Computed values

- Cu2 Ni1 Ta1 Ti1 [P4/nmm, no. 129]: BLYP V/N 14.4 Å³/atom
- Cd6 O1 Te5 [P3m1, no. 156]: MACE-MPA-0 (machine-learned potential) lowest zone-centre optic mode frequency (negative when imaginary) -120.6 cm-1
- Al1 Li2 [Cmcm, no. 63], on the lattice of Ti2Al: WC calculated electronic band gap 0.00 eV
- C2 Hf1 Se2 Ti3 [P3m1, no. 156]: PBEsol calculated electronic band gap 0.00 eV
- Au1 Cu4 Rh1 [Pmmm, no. 47], +3% biaxial strain in the (001) plane: PET-OMAD-S (machine-learned potential) energy relative to the unstrained structure 12.68 meV atom⁻¹, mean in-plane stress σ∥ (positive = tensile) 5.267 GPa
- C1 Fe1 Ga1 Lu2 [P4/mmm, no. 123]: PET-OMat-S (machine-learned potential) (remark: without LO-TO splitting) highest Γ-point phonon frequency 752 cm-1
- Au1 Ga2 Pd1 Zr2 [P3m1, no. 156], P3m1 order with 25% unlike pairs: PET-OMAD-S (machine-learned potential) enthalpy of formation -0.71 eV per atom
- Ge1 Pb1 Si1 [P-3m1, no. 164], +2.4% biaxial strain in the (0001) plane: r2SCAN length of lattice vector a 3.881 angstrom, c-axis length 12.42 angstrom, theoretical density 6.311 g/cm3, average nearest-neighbor distance 2.528 angstrom, distance from lead to the closest atom in its first coordination shell 2.835 angstrom, first-shell Pb bond distance (max.) 2.835 angstrom
- La2NiLiGe4 [Amm2]: PBEsol V/N 19.3 Å³/atom
- Ba1 Mo1 O4 [I41/a, no. 88], at 16 GPa: LDA calculated min. direct gap 4.045 eV; vs measured: Ba1 Mo1 O4 (scheelite, I41/a) at ambient pressure: optical gap 4.5 eV (powder, ball-milled 5 h at 500 rpm, crystallite size 24 nm, UV-Vis absorption)
- Co2 Mo1 Ni7 W2 [C2/m, no. 12], -4.5% biaxial strain in the (010) plane, other dimensions held: HSE06 calculated electronic band gap 0.00 eV
- Al3 Co3 Cu1 [R3m, no. 160], -1.5% uniaxial strain along [0001]: PBEsol (remark: doubtful) strain averaged over the two transverse directions 0.371 %
- Mo3 Ta3 W2 [Imm2, no. 44], +1% biaxial strain in the (010) plane: rMS-RPBEl calculated electronic band gap 0.00 eV
- BaSrO4 [C2/m], at 12 GPa: PBEsol length of lattice vector a 6.418 angstrom, lattice constant b 5.003 angstrom, c-axis length 5.003 angstrom, theoretical density 5.974 g/cm3, average nearest-neighbor distance 1.804 angstrom, distance from barium to the closest atom in its first coordination shell 2.477 angstrom
- VCr2InB4 [Pmmm]: N12 density of states N(E) averaged over approximately EF ± 0.2 eV 0.577 states/eV per atom
- Hg2 S3 Sn4 Te3 [Pm, no. 6], at 2 GPa: r²SCAN+rVV10 electron effective mass 0.17 m_e
- Si1 Sn1 [P63/mmc, no. 194]: MACE-MPA-0 (machine-learned potential) enthalpy of formation 0.40 eV per atom
- Bi2 Cl8 Mg3 S2 [C2/m, no. 12]: r²SCAN+D4 electron effective mass 0.99 m_e
- Ce1 N2 Na2 [P-3m1, no. 164]: r2SCAN theoretical density 4.722 g/cm3, average nearest-neighbor distance 2.431 angstrom, length of lattice vector a 3.709 angstrom, c-axis length 6.319 angstrom, average Na-site bond length (7 nearest neighbors) 2.601 angstrom
- Bi2 O6 Pd1 Sr1 [R3, no. 146]: PBEsol (remark: without LO-TO splitting) highest Γ-point phonon frequency 604 cm-1
- Co3 Cu7 [C2/m, no. 12]: PET-OMat-S (machine-learned potential) (remark: without LO-TO splitting) highest Γ-point phonon frequency 260 cm-1
- Bi1 S3 Sc1 [R3c, no. 161], +1% biaxial strain in the (0001) plane: PET-OMAD-S (machine-learned potential) energy relative to the unstrained structure 1.347 meV atom⁻¹, mean in-plane stress σ∥ (positive = tensile) 0.928 GPa
- Cu2 La1 Lu1 O5 [Cm, no. 8]: r2SCAN distance from lutetium to the closest atom in its first coordination shell 2.216 angstrom, first-shell Lu bond distance (max.) 2.625 angstrom
- Al2 Co3 W1 [P4/mmm, no. 123]: EAM (force field) (remark: doubtful: it relaxed to a cell whose proportions differ from the given one's by over 8%) single-crystal elastic constant C44 77.40 GPa, Poisson's ratio (Voigt–Reuss–Hill average) 0.354, vL (polycrystal) 4.595 km/s, aggregate shear-wave velocity VS 2.185 km/s, θD from elastic constants 304.1 K
- Cu3Au-type Pt3Sn, -1% uniaxial strain along [111]: r2SCAN density of states N(E) averaged over approximately EF ± 0.2 eV 0.287 states/eV per atom, average Fermi velocity 3.181 10⁵ m/s, energy relative to the unstrained structure 0.988 meV atom⁻¹, longitudinal stress in uniaxial tension (+) or compression (−) -1.999 GPa
- Se3 Sn2 [R-3m, no. 166]: HSE06 calculated electronic band gap 0.00 eV
- Cd1 Pb5 Se1 Te5 [P3m1, no. 156], -1.6% biaxial strain in the (0001) plane: PET-OMAD-S (machine-learned potential) energy relative to the unstrained structure 2.394 meV atom⁻¹, mean in-plane stress σ∥ (positive = tensile) -0.775 GPa
- B2 Bi1 O7 Pb1 Sb1 [R3, no. 146], on the lattice of BaBiSbB2O7: r2SCAN direction-averaged hole mass mh (harmonic mean) 0.708 m_e
- Ba2 H1 I1 O1 [P-1, no. 2], P-1 order with 57% unlike pairs: PBEsol+D3(BJ) direction-averaged hole mass mh (harmonic mean) 2.977 m_e
- In4 S1 Se1 Te2 [R3m, no. 160], +0.75% biaxial strain in the (0001) plane: rVV10 energy relative to the unstrained structure 0.650 meV atom⁻¹, mean in-plane stress σ∥ (positive = tensile) 0.418 GPa
- Cl3 Si1 [R-3, no. 148]: HSE06+D3 calculated min. direct gap 6.584 eV, G_Hill 2.33 GPa, aggregate Young's modulus Y (VRH) 5.98 GPa, single-crystal elastic constant C11 9.40 GPa, single-crystal elastic constant C12 2.68 GPa, single-crystal elastic constant C13 1.36 GPa
- B3 Ga2 In1 N6 [P-62m, no. 189]: SOGGA (remark: doubtful) ε∞ (isotropic average) 5.195, mean long-wavelength refractive index 2.279